Simulation summary

According to HSE06, triclinic (N$_2$O)(SO$_2$F$_2$)$_3$ in P1 has a calculated VBM–CBM gap of 6.60 eV.